LN-type zinc metastannate
functional: r2SCAN+rVV10
splitting between the lowest and next conduction bands at the conduction band minimum: 4.49 eV
smallest energy separation to the next band among states near the valence band maximum: 0.00 eV
smallest principal effective mass of holes: 2.71 mₑ
highest hole effective mass in any crystal direction: 6.30 mₑ
energy separation between the VBM and the opposite-spin valence band edge: 0.00 eV
separation ΔE between the top valence band and the next lower band at the hole band edge: 0.00 eV

YBiTe₃ in R-3m
functional: HSE06
calculated smallest valence-to-conduction band separation at the same k-point: 1.40 eV
calculated band gap in the presence of spin-orbit coupling: 0.16 eV

LaAuS₂ in Pbcm, elements: metals
functional: r²SCAN
remark: another defect is cheaper
formation energy of the most stable exchange antisite pair: 2.06 eV

Na2ZrN2 in P-3m1
functional: r²SCAN
crystallographic density Dx: 3.15 g/cc
decomposition energy (negative if stable): 127 meV atom⁻¹
atomization energy per atom: 4.34 eV per atom
electronic density of states at the Fermi level N(EF): 0.24 per eV per atom